Calculated properties

amorphous In-Ga-Zn oxide (In:Ga:Zn = 1:1:2), Zn atom (bonded to 4 O; 3.13 Å from the defect) at interstitial H (charge +1; as a hydroxyl; nearest metals Zn at 2.2 Å, Zn at 2.4 Å, Zn at 2.5 Å, Ga at 2.5 Å and In at 2.7 Å) by LAK on r2SCAN geometries (remark: such values missed their lab check; a learned potential made the glass) -> quadrupole coupling C_Q of ⁶⁷Zn 19.8 MHz
amorphous multicomponent oxide with In, Ga and Zn cations in a mole ratio of 2:3:1, Zn atom (bonded to 4 O; 3.73 Å from the defect) at interstitial H (charge -1; as a hydroxyl; nearest metals Ga at 2.3 Å, Ga at 2.4 Å, Ga at 2.5 Å, In at 2.5 Å and In at 2.8 Å) by LAK on r2SCAN geometries (remark: such values missed their lab check; a learned potential made the glass; it may ionize in a larger cell; metals trap two of the electrons, and in HSE06 such forms are almost never as stable as charge +1) -> quadrupole coupling C_Q of ⁶⁷Zn -23.8 MHz
amorphous In-Zn oxide (In:Zn = 1:3), Zn atom (bonded to 4 O; 3.55 Å from the defect) at an O vacancy (charge 0; the missing O was bonded to 2 In and 2 Zn; nearest metals In at 1.7 Å, Zn at 2.3 Å, In at 2.5 Å, Zn at 2.6 Å and Zn at 3.1 Å) by HSE06 on r2SCAN geometries (remark: such values missed their lab check; a learned potential made the glass; it may ionize in a larger cell; includes a lasting rearrangement of the glass; the sign means little, as η is near 1) -> quadrupole coupling C_Q of ⁶⁷Zn 6.8 MHz
amorphous multicomponent oxide with In, Ga and Zn cations in a mole ratio of 1:3:6, Zn atom (bonded to 5 O; 2.64 Å from the defect) at interstitial H (charge -1; as a hydroxyl; nearest metals Ga at 2.3 Å, Zn at 2.4 Å, Zn at 2.5 Å, Zn at 2.6 Å and Zn at 2.6 Å) by HSE06 on r2SCAN geometries (remark: such values missed their lab check; a learned potential made the glass; metals trap two of the electrons, and in HSE06 such forms are almost never as stable as charge +1; includes a lasting rearrangement of the glass; the sign means little, as η is near 1) -> quadrupole coupling C_Q of ⁶⁷Zn -16.4 MHz
low-density a-InGaZnO₄ (ρ = 5.24 g/cm³), Zn atom (bonded to 4 O; 3.88 Å from the defect) at interstitial H (charge -1; as H on metal; nearest metals Zn at 1.6 Å, Zn at 1.8 Å, Zn at 3.3 Å, Ga at 3.4 Å and Ga at 3.7 Å) by HSE06 on r2SCAN geometries (remark: such values missed their lab check; a learned potential made the glass; usually not the lowest form at this charge) -> quadrupole coupling C_Q of ⁶⁷Zn 35.7 MHz
amorphous multicomponent oxide with In, Ga and Zn cations in a mole ratio of 2:1:1, Zn atom (bonded to 4 O at 1.98 to 2.08 Å), defect-free, quenched sample 5 by r2SCAN with semicore states (remark: such values missed their lab check; a learned potential made the glass) -> quadrupole coupling C_Q of ⁶⁷Zn 13.3 MHz
amorphous gallium-zinc oxide (1:2 Ga:Zn), Zn atom (bonded to 4 O; 3.25 Å from the defect) at interstitial H (charge -1; as a hydroxyl; nearest metals Zn at 2.5 Å, Zn at 2.7 Å, Zn at 2.8 Å, Ga at 2.9 Å and Ga at 3.0 Å) by HSE06 on r2SCAN geometries (remark: such values missed their lab check; a learned potential made the glass; it may ionize in a larger cell; metals trap two of the electrons, and in HSE06 such forms are almost never as stable as charge +1) -> quadrupole coupling C_Q of ⁶⁷Zn -21.8 MHz
amorphous multicomponent oxide with In, Ga and Zn cations in a mole ratio of 1:3:2, Zn atom (bonded to 4 O at 1.92 to 2.07 Å), defect-free, quenched sample 7 by LAK on r2SCAN geometries (remark: such values missed their lab check; a learned potential made the glass) -> quadrupole coupling C_Q of ⁶⁷Zn 22.9 MHz
amorphous indium-zinc oxide (1:1 In:Zn), Zn atom (bonded to 4 O; 2.46 Å from the defect) at interstitial H (charge -1; as H on metal; nearest metals Zn at 1.7 Å, In at 1.8 Å, Zn at 2.5 Å, In at 2.8 Å and Zn at 3.3 Å) by r²SCAN (remark: such values missed their lab check; a learned potential made the glass; usually not the lowest form at this charge; the sign means little, as η is near 1) -> quadrupole coupling C_Q of ⁶⁷Zn -18.5 MHz, field-gradient asymmetry η 0.93
amorphous multicomponent oxide with In, Ga and Zn cations in a mole ratio of 2:2:1, Zn atom (bonded to 4 O; 3.48 Å from the defect) at interstitial H (charge -1; as H on metal; nearest metals In at 1.8 Å, Ga at 1.9 Å, Zn at 3.3 Å, In at 3.4 Å and In at 3.4 Å) by LAK on r2SCAN geometries (remark: such values missed their lab check; a learned potential made the glass; usually not the lowest form at this charge; includes a lasting rearrangement of the glass) -> quadrupole coupling C_Q of ⁶⁷Zn 12.0 MHz
amorphous multicomponent oxide with In, Ga and Zn cations in a mole ratio of 5:1:3, Zn atom (bonded to 4 O; 2.77 Å from the defect) at interstitial H (charge -1; as H on metal; nearest metals In at 2.0 Å, In at 2.1 Å, In at 2.3 Å, Zn at 2.8 Å and Ga at 3.4 Å) by HSE06 on r2SCAN geometries (remark: such values missed their lab check; a learned potential made the glass; usually not the lowest form at this charge) -> quadrupole coupling C_Q of ⁶⁷Zn 22.3 MHz
amorphous indium-zinc oxide (1:5 In:Zn), Zn atom (bonded to 4 O; 2.64 Å from the defect) at interstitial H (charge -1; as H on metal; nearest metals Zn at 1.6 Å, In at 2.1 Å, Zn at 2.6 Å, Zn at 3.2 Å and Zn at 3.2 Å) by r²SCAN (remark: such values missed their lab check; a learned potential made the glass; usually not the lowest form at this charge) -> quadrupole coupling C_Q of ⁶⁷Zn 18.3 MHz, field-gradient asymmetry η 0.66
amorphous In-Ga-Zn oxide (In:Ga:Zn = 2:1:3), Zn atom (bonded to 4 O; 3.53 Å from the defect) at interstitial H (charge +1; as a hydroxyl; nearest metals In at 2.3 Å, Zn at 2.5 Å, In at 2.6 Å, Zn at 3.0 Å and In at 3.1 Å) by LAK on r2SCAN geometries (remark: such values missed their lab check; a learned potential made the glass; the sign means little, as η is near 1) -> quadrupole coupling C_Q of ⁶⁷Zn 9.4 MHz
amorphous multicomponent oxide with In, Ga and Zn cations in a mole ratio of 2:1:2, Zn atom (with a share of the trapped electrons; neighbours O at 1.94, 1.98 and 2.21 Å; nearest metal In at 2.71 Å; 4.77 Å from the defect) at interstitial H (charge -1; as a hydroxyl; nearest metals In at 2.6 Å, Zn at 2.7 Å, In at 2.7 Å, In at 2.7 Å and In at 2.8 Å) by r²SCAN (remark: such values missed their lab check; a learned potential made the glass; it may ionize in a larger cell; metals trap two of the electrons, and in HSE06 such forms are almost never as stable as charge +1; includes a lasting rearrangement of the glass) -> quadrupole coupling C_Q of ⁶⁷Zn -24.0 MHz, field-gradient asymmetry η 0.49
amorphous multicomponent oxide with In, Ga and Zn cations in a mole ratio of 5:1:6, Zn atom (bonded to 4 O; 3.81 Å from the defect) at an O vacancy holding one H (charge -1; as H on metal; the missing O was bonded to 4 In; nearest metals In at 1.7 Å, In at 2.2 Å, In at 2.3 Å, In at 2.6 Å and In at 3.7 Å) by LAK on r2SCAN geometries (remark: such values missed their lab check; a learned potential made the glass; it may ionize in a larger cell; metals trap two of the electrons, and in HSE06 such forms are almost never as stable as charge +1) -> quadrupole coupling C_Q of ⁶⁷Zn -20.0 MHz
amorphous multicomponent oxide with In, Ga and Zn cations in a mole ratio of 3:1:2, Zn atom (with a share of the trapped electrons; neighbours O at 1.95, 2.03 and 2.06 Å; nearest metal Ga at 2.42 Å; 1.85 Å from the defect) at an O vacancy (charge 0; the missing O was bonded to 1 In, 1 Ga and 2 Zn; nearest metals Ga at 1.8 Å, Zn at 1.9 Å, Zn at 2.4 Å, In at 2.5 Å and In at 3.4 Å) by LAK on r2SCAN geometries (remark: such values missed their lab check; a learned potential made the glass) -> quadrupole coupling C_Q of ⁶⁷Zn 8.9 MHz, field-gradient asymmetry η 0.85
amorphous In-Zn oxide (In:Zn = 5:1), Zn atom (bonded to 5 O at 2.03 to 2.16 Å), defect-free, quenched sample 2 by r²SCAN (remark: such values missed their lab check; a learned potential made the glass) -> quadrupole coupling C_Q of ⁶⁷Zn 22.3 MHz, field-gradient asymmetry η 0.43
amorphous In-Zn oxide (In:Zn = 1:2), Zn atom (bonded to 4 O at 1.98 to 2.11 Å), defect-free, quenched sample 2 by HSE06 on r2SCAN geometries (remark: such values missed their lab check; a learned potential made the glass) -> quadrupole coupling C_Q of ⁶⁷Zn 26.3 MHz
amorphous Ga-Zn oxide (Ga:Zn = 1:1), Zn atom (bonded to 4 O at 1.93 to 1.98 Å), defect-free, quenched sample 2 by r2SCAN with semicore states (remark: such values missed their lab check; a learned potential made the glass) -> quadrupole coupling C_Q of ⁶⁷Zn -7.0 MHz
amorphous In-Ga-Zn oxide (In:Ga:Zn = 1:1:4), Zn atom (bonded to 4 O; to 5 O without the defect; 2.56 Å from the defect) at an O vacancy (charge +2; the missing O was bonded to 1 Ga and 3 Zn; nearest metals Zn at 2.2 Å, Zn at 2.4 Å, Ga at 2.4 Å, Zn at 2.6 Å and Ga at 3.1 Å) by HSE06 on r2SCAN geometries (remark: such values missed their lab check; a learned potential made the glass) -> quadrupole coupling C_Q of ⁶⁷Zn 27.8 MHz
amorphous gallium-zinc oxide (2:1 Ga:Zn), Zn atom (bonded to 4 O at 1.93 to 2.09 Å), defect-free, quenched sample 2 by LAK on r2SCAN geometries (remark: such values missed their lab check; a learned potential made the glass) -> quadrupole coupling C_Q of ⁶⁷Zn 52.6 MHz